First-principles data

formula, symmetry, case, method, remark, result
orthorhombic Cs2CaICl3, "Immm, no. 71", -, WC, doubtful, m_h* (harmonic average over directions) 1.691 m₀
monoclinic Au2Ag8Zn, "C2/m, no. 12", -, PBEsol, -, electronic DOS in a window of about ±0.4 eV centered on the Fermi energy 0.264 states/eV per atom
tetragonal La2RhNiB2N2, "P-4m2, no. 115", "Al on the B site, 25% Al-doped", LDA, -, electronic DOS in a window of about ±0.4 eV centered on the Fermi energy 0.348 states/eV per atom
ZrSnSe4, Cmc21, "sheet, 3 layers", LDA, -, m_h* (harmonic average over directions) 0.422 m₀